DFT results

amorphous SiO₂ with 4.1 OH/nm², reaction O-H* + MoO2Cl2 → O-MoO2Cl* + HCl at a full inhibitor layer of (dimethylamino)dimethyl(3,3,3-trifluoropropyl)silane (bound by SiMe2(C2H4CF3)(NMe2) + H* → SiC5H10F3* + C2H7N; 2.1 per nm²), supercell area 1.45 nm², p_gas = 10 Pa by transition-state theory on r2SCAN+rVV10 (remark: not checked against measurements; an unconfirmed saddle; one patch of a glass that a learned potential made; the slab has a lower form; with estimated vibrations) -> Arrhenius activation energy of the reaction from the adsorbed state (400 °C) 0.77 eV, log10 of the prefactor of the reaction from the adsorbed state in s⁻¹ (400 °C) 11.6, log10 of the rate constant of the reaction from the adsorbed state in s⁻¹ (400 °C) 5.9, log10 of the reverse rate constant in s⁻¹ (400 °C) 11.7, log10 of the reaction probability per collision (400 °C) -7.6
bare W(110), reaction [C2H6N]* + WF6 → F* + [C2H6N]WF5 at a full inhibitor layer of bis(dimethylamino)dimethylsilane (bound by SiMe2(NMe2)2 → SiC4H12N* + C2H6N*; 1.3 per nm²), 1.48 nm² cell, gas at 10 Pa by transition-state theory on optB88-vdW//r2SCAN+rVV10 (remark: not checked against measurements; a lower path may exist; an unconfirmed saddle; other bonds change too; with estimated vibrations) -> Arrhenius activation energy of the reaction from the adsorbed state (400 °C) 0.36 eV, log10 of the rate constant of the reaction from the adsorbed state in s⁻¹ (400 °C) 10.6, log10 of the reverse rate constant in s⁻¹ (400 °C) 10.2, log10 of the reaction probability per collision (400 °C) -3.1
β-Si3N4(0001) with 6.0 OH and 6.0 NH per nm², carrying the product of O-H* + Mo(C6H6)2 → O-Mo(C6H6)(C6H6·H)*, reaction Mo(C6H6)(C6H6·H)* + H2 → Mo(C6H6·H)(H2)* + C6H6 (with the co-reactant's H-H bond parted), supercell area 1.50 nm², p_gas = 10 Pa by transition-state theory on rev-vdW-DF2//r2SCAN+rVV10 (remark: not checked against measurements; a lower path may exist; a structure isn't fully relaxed; its electronic state is in doubt; the saddle may be that of another motion; the slab has a lower form) -> Arrhenius activation energy of the reaction from the adsorbed state (250 °C) 0.99 eV, log10 of the rate constant of the reaction from the adsorbed state in s⁻¹ (250 °C) 2.7, log10 of the reverse rate constant in s⁻¹ (250 °C) 3.5, log10 of the reaction probability per collision (250 °C) -10.2
OH/H₂O-terminated GaN(0001), with OH on 3/4 and H₂O on 1/4 of the topmost Ga atoms, reaction O-H* + MoF6 → O-MoF5* + HF, supercell area 1.05 nm², p_gas = 10 Pa by transition-state theory on ωB97M-V//r2SCAN+rVV10 (remark: r2SCAN+rVV10 missed its lab check on sticking probabilities; a higher saddle may lie on the way; includes a surface proton's move; the polar slab has an unscreened field; the slab has a lower form) -> Arrhenius activation energy of the reaction from the adsorbed state (250 °C) 0.60 eV, log10 of the rate constant of the reaction from the adsorbed state in s⁻¹ (250 °C) 8.1
clean Ru(0001) surface, reaction HfCl4 → HfCl4* (between the inhibitors) at a full inhibitor layer of (dimethylamino)dimethyl(octyl)silane (bound by SiMe2(nOct)(NMe2) → SiC12H28N* + ½ H2; 1.9 per nm²), supercell area 1.57 nm², p_gas = 10 Pa by transition-state theory on rev-vdW-DF2//r2SCAN+rVV10 (remark: not checked against measurements; from a constrained structure, not a true saddle; the inhibitors move aside, over an unknown barrier; the top may be a constrained point on the way into the layer; with estimated vibrations) -> Arrhenius activation energy of the reaction from the adsorbed state (250 °C) 0.04 eV, log10 of the rate constant of the reaction from the adsorbed state in s⁻¹ (250 °C) 11.6, log10 of the reverse rate constant in s⁻¹ (250 °C) -1.8, log10 of the reaction probability per collision (250 °C) -1.2
OH-terminated 4H-SiC(0001) (one OH per surface Si atom), reaction Ru(PhEt)(Et-chd) → Ru(PhEt)* + Et-chd (with further changes of bonds; Ru(PhEt)(Et-chd) = (1-ethyl-1,4-cyclohexadiene)(ethylbenzene)ruthenium), supercell area 0.98 nm², p_gas = 10 Pa by transition-state theory on HSE06-D3(BJ)//r2SCAN+rVV10 (remark: r2SCAN+rVV10 missed its lab check on sticking probabilities; a lower path may exist; crowded by its periodic images; from a constrained structure, not a true saddle; on the hexagonally stacked one of this polytype's two terraces; with estimated vibrations) -> Arrhenius activation energy of the reaction from the adsorbed state (250 °C) 2.68 eV, log10 of the rate constant of the reaction from the adsorbed state in s⁻¹ (250 °C) -13.0
amorphous Ta2O5 with 4.7 OH per nm², reaction C2H5O* + H2 → EtOH + H* at a full inhibitor layer of ethanol (bound by EtOH + OH* → C2H5O* + H2O; 4.7 per nm²), 1.27 nm² cell, gas at 10 Pa by transition-state theory on r2SCAN+rVV10 (remark: this method missed its lab check on layers' densities and losses; a higher saddle may lie on the way; an unconfirmed saddle; one patch of a glass that a learned potential made; the slab has a lower form; with estimated vibrations) -> Arrhenius activation energy of the reaction from the adsorbed state (250 °C) 1.22 eV, log10 of the prefactor of the reaction from the adsorbed state in s⁻¹ (250 °C) 11.7, log10 of the rate constant of the reaction from the adsorbed state in s⁻¹ (250 °C) 0.0, log10 of the reaction probability per collision (250 °C) -17.2
amorphous InGaZnO₄ with 6.9 OH/nm², reaction Mo(PhEt)2 → Mo(PhEt)* + PhEt (Mo(PhEt)2 = bis(ethylbenzene)molybdenum), supercell area 1.16 nm², p_gas = 10 Pa by transition-state theory on optB88-vdW//r2SCAN+rVV10 (remark: r2SCAN+rVV10 missed its lab check on sticking probabilities; a lower path may exist; an electron probably moves on adsorption; crowded by its periodic images; one patch of a glass that a learned potential made; the slab has a lower form) -> Arrhenius activation energy of the reaction from the adsorbed state (250 °C) 1.43 eV, log10 of the rate constant of the reaction from the adsorbed state in s⁻¹ (250 °C) -0.5
amorphous WO3 with 4.1 OH per nm² (a model of tungsten's native oxide), carrying the product of O-H* + Ru(cymene)(chd) → O-Ru(chd)(cymene·H)*, reaction Ru(chd)(cymene·H)* + H2 → RuH(chd)* + cymene·H2 (with further changes of bonds), supercell area 1.46 nm², p_gas = 10 Pa by transition-state theory on r2SCAN+rVV10 (remark: not checked against measurements; a lower path may exist; one patch of a glass that a learned potential made) -> Arrhenius activation energy of the reaction from the adsorbed state (250 °C) 1.08 eV, log10 of the prefactor of the reaction from the adsorbed state in s⁻¹ (250 °C) 11.2, log10 of the rate constant of the reaction from the adsorbed state in s⁻¹ (250 °C) 0.9, log10 of the reaction probability per collision (250 °C) -11.5
clean Cu(111) surface, reaction [C2H5O]* + Hf(NMe2)4 → NMe2* + [C2H5O]Hf(NMe2)3 (Hf(NMe2)4 = tetrakis(dimethylamido)hafnium) at a full inhibitor layer of ethanol (bound by EtOH → C2H5O* + ½ H2; 4.7 per nm²), supercell area 1.48 nm², p_gas = 10 Pa by transition-state theory on r2SCAN+rVV10 (remark: not checked against measurements; from a constrained structure, not a true saddle; the top may be a constrained point on the way into the layer; with estimated vibrations) -> Arrhenius activation energy of the reaction from the adsorbed state (250 °C) 0.70 eV, log10 of the rate constant of the reaction from the adsorbed state in s⁻¹ (250 °C) 3.1, log10 of the reaction probability per collision (250 °C) -10.8
bare C54-phase TiSi₂(001), reaction [C2H5O]* + Hf(NMe2)4 → NMe2* + [C2H5O]Hf(NMe2)3 (Hf(NMe2)4 = tetrakis(dimethylamido)hafnium) at a full inhibitor layer of ethanol (bound by EtOH → C2H5O* + H*; 5.1 per nm²), supercell area 1.57 nm², p_gas = 10 Pa by transition-state theory on optB88-vdW//r2SCAN+rVV10 (remark: not checked against measurements; a surface atom is drawn up, over an unknown barrier; from a constrained structure, not a true saddle; includes a rearrangement of the surface; the slab has a lower form; the top may be a constrained point on the way into the layer; with estimated vibrations) -> Arrhenius activation energy of the reaction from the adsorbed state (250 °C) 0.77 eV, log10 of the rate constant of the reaction from the adsorbed state in s⁻¹ (250 °C) 0.7, log10 of the reaction probability per collision (250 °C) -12.0
amorphous HfO₂ with 6.7 OH/nm², reaction C3H7O* + H2O → iPrOH + OH* at a full inhibitor layer of isopropanol (bound by iPrOH + OH* → C3H7O* + H2O; 5.0 per nm²), supercell area 1.19 nm², p_gas = 10 Pa by transition-state theory on HSE06-D3(BJ)//r2SCAN+rVV10 (remark: r2SCAN+rVV10 missed its lab check on layers' densities and losses; an unconfirmed saddle; one patch of a glass that a learned potential made; the top comes before the co-reactant splits; with estimated vibrations) -> Arrhenius activation energy of the reaction from the adsorbed state (250 °C) 0.88 eV, log10 of the rate constant of the reaction from the adsorbed state in s⁻¹ (250 °C) 6.9, log10 of the reaction probability per collision (250 °C) -3.9